MgRu2Si2 (I4/mmm, no. 139) by DFT-PBE → average volume per atom 15.9 A^3/atom
K3NiO2(O2)2 (P-1) by DFT (r2SCAN) → average volume per atom 17.4 A^3/atom
Ba2CdH6 (P-3m1) by hybrid DFT (HSE06) → average volume per atom 14.5 A^3/atom
MoN2 (Fd-3m, no. 227) by DFT (r2SCAN) → average volume per atom 25.4 A^3/atom
cubic Rb3Bi (Fm-3m) by r²SCAN+rVV10 → average volume per atom 44.0 A^3/atom
Lu2Rh3Ge (Cmcm, no. 63) by DFT (r2SCAN) → average volume per atom 17.1 A^3/atom
RbKPd2F6 (P4/mmm) by DFT (r2SCAN) → average volume per atom 15.7 A^3/atom
KTcF6 (R-3m, no. 166) by DFT (r2SCAN) → average volume per atom 15.1 A^3/atom